First-principles data

KP7 in Pbcm, no. 57 | r²SCAN+rVV10 | E_form -0.2 eV atom⁻¹
Sc2TiPt9 in P4/mmm, no. 123 | r2SCAN meta-GGA | cell volume per atom 16 Å³/atom